DFT results

Formula; Case; Theory; Remark; Result
diamond cubic elemental silicon; substitutional Pt atom complexed with F in an interstitial position (Pt_Si–F_i), spin state with total moment 1 μB for defect charge 0 and 0 μB for defect charge -1, metastable form of the defect at charge -1; DD-r2SCAN; -; "(0/−) CTL above the VBM 0.98 eV; (0/−) CTL below the CBM 0.17 eV"
zinc-blende ZnSe; missing Zn atom (VZn), most favourable atomic arrangement for each defect charge; DFT-HSE06; not checked against measurements; "(0/−) CTL above the VBM 0.69 eV; shift per unit pressure of the (0/-1) defect level measured from the valence band edge, ET − EV -69 meV/GPa; pressure coefficient of the (0/-1) transition level relative to the conduction band, as depth below the CBM 141 meV/GPa"